DFT results

Task: estimate the r²SCAN ΔSCF on r²SCAN+rVV10 geometries result for a surface Ir atom (bonded to H, O and 9 Ir; 1.2 Å below the adsorbate-free surface's top heavy atom) beside reacted B2H6 (split into B2H4 (on Ir and O) and 2 × H (on Ir)) on Ir(111) slab with a p(2×2) array of O adatoms in threefold fcc positions (¼ monolayer) (adsorbate coverage of 0.98 per nm²) (remark: its lab check passed, but had no case like this; other products may be lower).
Answer: BE(Ir 4f7/2) relative to the Fermi edge with single-line experimental calibration 60.63 eV, binding energy offset of the iridium 4f7/2 photoemission peak from the substrate's own peak -0.17 eV, Ir 4f7/2 CLS in the initial-state approximation, relative to the substrate peak -0.23 eV and Ir 4f7/2 XPS shift due to final-state effects, measured from the substrate's own peak 0.06 eV